Q: What does r2SCAN give for B interstitial at the Si core of the vacancy-type Frank partial in carborundum (P6₃mc) (4H polytype, Burgers vector 1/4[0001], line along ⟨11-20⟩, fault plane (0001), lowest core structure found, one defect per 12.3 Å of line) (remark: this method missed its lab check in Si; the clean core has a lower form, which was corrected for)?
A: The binding energy to the dislocation (positive if they attract, Fermi level 0.57 eV above the valence band) is 3.41 eV and the binding energy to the dislocation (positive if they attract, Fermi level 1.74 eV above the valence band) is 4.61 eV.

Q: What does HSE06 on r2SCAN geometries give for silver replacing silicon at the Frank partial dislocation bordering an inserted extra plane in elemental silicon (Fd3̄m) (Burgers vector 1/3⟨111⟩, line along ⟨110⟩, fault plane (111), core structure: 5/7 ring, with every atom fourfold, one defect per 15.4 Å of line) (remark: the same calculation in r2SCAN missed its lab check)?
A: The binding energy to the dislocation (positive if they attract, Fermi level at mid-gap, charge -1 at the core and 0 in the bulk) is 2.40 eV and the binding energy to the dislocation (positive if they attract, charge -1) is 2.61 eV.

Q: What does r2SCAN give for the Ga vacancy in the core of the Ga-core 90° Lomer dislocation in gallium monoarsenide (F4̄3m) (Burgers vector 1/2⟨110⟩, line along ⟨110⟩, glide plane (001), core structure: 5/7 ring, one defect per 16.0 Å of line) (remark: this method missed its lab check in Si; may be much too strong, as the cell's other dislocations add to the shear; includes the potential of a charged line, which depends on the cell; the crystal between the cell's cores is strongly sheared; a neighbour fills the vacancy at the core or in the bulk)?
A: The binding energy to the dislocation (positive if they attract, charge +3) is 2.60 eV, the binding energy to the dislocation (positive if they attract, charge +1) is 1.50 eV, the binding energy to the dislocation (positive if they attract, charge -1) is 0.90 eV, the binding energy to the dislocation (positive if they attract, charge -2) is 0.73 eV and the binding energy to the dislocation (positive if they attract, charge -3) is 0.51 eV.

Task: estimate the r2SCAN result for cadmium on the indium sublattice at the P-core 90° Shockley partial dislocation in indium monophosphide (F4̄3m) (Burgers vector 1/6⟨112⟩, line along ⟨110⟩, glide plane (111), core structure: glide set, with the double-period reconstruction, one defect per 16.7 Å of line) (remark: this method missed its lab check in Si; includes the potential of a charged line, which depends on the cell).
Answer: binding energy to the dislocation (positive if they attract, charge -1) 0.59 eV